{"compound": "tetragonal Al2SbAs", "space_group": "P-4m2", "system": "neutral antimony monovacancy (V(Sb)), 32 atoms per supercell", "method": "GGA-PBEsol", "average nearest-neighbor outward relaxation at the defect site [Å]": -0.471, "largest host-atom relaxation distance [Å]": 0.660}
{"compound": "cubic WNb3", "space_group": "Fm-3m", "method": "r²SCAN", "cell volume per atom [Å³/atom]": 17.5}
{"compound": "orthorhombic Hg2CdZnS3Se", "space_group": "Pmm2", "method": "GGA-PBE", "transverse elastic wave velocity in the polycrystal [km s⁻¹]": 1.726, "Debye temperature ΘD from the average sound velocity [K]": 195.6}
{"compound": "FeB-type titanium monosilicide", "space_group": "Pnma", "system": "hafnium at the titanium position (Hf(Ti)), 1 out of 16", "method": "GGA-PBE", "lattice constant a [Å]": 6.565, "cell parameter along the b axis [Å]": 3.653, "c lattice constant [Å]": 5.027, "mean dopant–neighbour distance over the 7 closest atoms [Å]": 2.686, "change in cell volume per atom [%]": 1.065}
{"compound": "PdLi", "system": "(11-20) thin film, ~10 Å thick", "method": "GGA-PBE", "remark": "doubtful", "mean density of states in a window of roughly ±0.2 eV centred on EF [states/eV per atom]": 0.354}
{"compound": "LiMgPdSn-type AlCoFeV", "system": "neutral cobalt-on-iron antisite (Co(Fe)), 32 atoms per supercell", "method": "r²SCAN", "mean density of states in a window of roughly ±0.4 eV centred on EF [states/eV per atom]": 0.524, "near-EF spin polarization [%]": 77.96, "total spin moment per cell [μ_B]": 8.952, "highest spin moment of any atom [μ_B]": 1.115}
{"compound": "Ge6TeS5", "system": "2D slab", "method": "PW91", "mixing enthalpy ΔH_mix with respect to GeTe and GeS in the same 2D structure [meV/atom]": 14.62}
{"compound": "trigonal ZrTe2 (zirconium ditelluride)", "space_group": "P-3m1", "system": "2D slab, 2-layer slab", "method": "LDA", "work function Φ [eV]": 5.11}
{"compound": "monoclinic AlScY2N4", "space_group": "Cm", "method": "PET-OMat-S (machine-learned potential)", "Voigt–Reuss–Hill shear modulus [GPa]": 44.21, "Young's modulus (Voigt–Reuss–Hill average) [GPa]": 117.0, "highest zone-center phonon frequency of the computed cell [1/cm]": 675.3, "isotropic Poisson ratio (VRH)": 0.324, "longitudinal wave speed cL in a polycrystal [km s⁻¹]": 6.378, "transverse elastic wave velocity in the polycrystal [km s⁻¹]": 3.257}
{"compound": "tetragonal AlScN2", "space_group": "P4/mmm", "system": "(1 1 0)-oriented surface, t_film = 4.3 Å", "method": "PET-MAD-S 1.6 (machine-learned potential)", "surface energy [J/m²]": 1.27}
{"compound": "In2AsP", "space_group": "P-4m2", "method": "PET-MAD-S 1.6 (machine-learned potential)", "cell volume per atom [Å³/atom]": 27.0}
{"compound": "rhombohedral HgCdS2", "space_group": "R3m", "system": "(11-20)-oriented surface, t_film = 8.4 Å", "method": "GGA-PBE", "E_vac − E_CBM [eV]": 4.68}
{"compound": "Co2GaAl2", "space_group": "P3m1", "method": "LDA", "mean density of states in a window of roughly ±0.4 eV centred on EF [states/eV per atom]": 0.729}
{"compound": "In2TeSe", "space_group": "R3m", "system": "sheet, 2 layers", "method": "LDA", "remark": "doubtful", "E_vac − E_CBM [eV]": 4.89}
{"compound": "tetragonal InScLi2O4", "space_group": "I-4m2", "system": "(1 0 0)-oriented surface, t_film = 10.6 Å", "method": "GGA-PBEsol", "calculated bandgap energy [eV]": 2.62}
{"compound": "m-hafnium dioxide", "system": "neutral native hafnium interstitial (Hf(i)), 24-atom cell, O-rich growth conditions", "method": "MACE-MPA-0 (machine-learned potential)", "E_form [eV]": 16.71}
{"compound": "orthorhombic Ti2SeS", "space_group": "Imm2", "system": "(1 0 0)-oriented surface, t_film = 4.9 Å", "method": "rVV10", "work function Φ [eV]": 4.10}
{"compound": "hexagonal MoWTe4", "space_group": "P-6m2", "system": "neutral molybdenum-on-tungsten antisite (Mo(W)), 24 atoms per supercell", "method": "rev-vdW-DF2", "calculated largest eigenvalue gap in the neighborhood of the Fermi level [eV]": 0.748, "calculated energy separation between the highest filled and lowest empty states [eV]": 0.748}
{"compound": "rhombohedral Li2HCl", "space_group": "R-3m", "system": "(11-20)-oriented surface, t_film = 15.0 Å", "method": "r²SCAN", "calculated minimum direct band gap [eV]": 4.425}
{"compound": "orthorhombic SnTiS4", "space_group": "Imma", "method": "SevenNet-0 (machine-learned potential)", "Voigt–Reuss–Hill shear modulus [GPa]": 17.41, "Young's modulus (Voigt–Reuss–Hill average) [GPa]": 45.03, "isotropic Poisson ratio (VRH)": 0.293, "longitudinal wave speed cL in a polycrystal [km s⁻¹]": 4.032, "transverse elastic wave velocity in the polycrystal [km s⁻¹]": 2.182, "Debye temperature ΘD from the average sound velocity [K]": 257.5}
{"compound": "Zr4Co7Si6", "space_group": "Im-3m", "method": "LDA", "mean density of states in a window of roughly ±0.4 eV centred on EF [states/eV per atom]": 0.531}
{"compound": "Ta3GeSi5", "space_group": "C2", "method": "r2SCAN+rVV10", "mean density of states in a window of roughly ±0.4 eV centred on EF [states/eV per atom]": 0.290}
{"compound": "orthorhombic Ag2PAs2Br", "space_group": "Pmn2_1", "system": "(1 0 0)-oriented surface, t_film = 5.6 Å", "method": "PET-OMat-S (machine-learned potential)", "remark": "doubtful: the cells may differ in a second way, such as a distortion that only some of them made, so their differences needn't come from the stated change", "surface energy [J/m²]": 0.10}
{"compound": "SrRh2Ge2", "space_group": "I4/mmm", "method": "PET-OMat-S (machine-learned potential)", "formation energy from the elements [eV atom⁻¹]": -0.77}